Crystal  System  Theory  Remark  Energy of the transition state relative to the gas-phase reactant [eV]  Energy of the transition state less that on the clean surface, both relative to the gas [eV]
the reaction Ru(EtCp)2* → Ru(EtCp)* + (EtCp)* on Ru(10-15) precovered with 5.9 O per nm²  1.69 nm² cell  rev-vdW-DF2  this method missed its lab check on clean surfaces' barriers; the layer rearranges into a higher form than its reference, and a lower one may exist; the search may have missed a lower arrangement of the layer  -1.58  1.44